r2SCAN ΔSCF on r2SCAN+rVV10 geometries run on clean (100) surface of silicon with p(2×2) ordering of buckled dimers, surface Si atom (bonded to 3 Si, and to Si of the adsorbate; 0.3 Å below the adsorbate-free surface's top heavy atom) beside reacted SiBr4 (split into Br3Si (on Si) and Br (on Si)), at a coverage of 0.85/nm² (remark: its lab check passed, but had no case like this; other products may be lower) finished: core-level Si 2p3/2 binding energy (from the vacuum level of the adsorbate-free surface, calibrated to one measured line) = 104.52 eV, core-level Si 2p3/2 binding-energy shift (relative to the substrate's own line) = 0.28 eV, initial-state part of the Si 2p3/2 shift (relative to the substrate's own line) = 0.20 eV, final-state (screening) part of the Si 2p3/2 shift (relative to the substrate's own line) = 0.08 eV
r2SCAN ΔSCF on r2SCAN+rVV10 geometries run on CH3-terminated α-cristobalite SiO2(101) (4.9 Si-CH3/nm²), surface Si atom (bonded to 3 O, and to F of the adsorbate; 2.3 Å below the adsorbate-free surface's top heavy atom) beside reacted F2 (split into CH3F (with CH3 from the slab, with no bond to the surface) and F (on Si)), at a coverage of 0.61/nm² (remark: its lab check passed, but had no case like this; other products may be lower) finished: core-level Si 2p3/2 binding energy (from the vacuum level of the adsorbate-free surface, calibrated to one measured line) = 108.17 eV, core-level Si 2p3/2 binding-energy shift (relative to the substrate's own line) = 0.71 eV, initial-state part of the Si 2p3/2 shift (relative to the substrate's own line) = 0.44 eV, final-state (screening) part of the Si 2p3/2 shift (relative to the substrate's own line) = 0.27 eV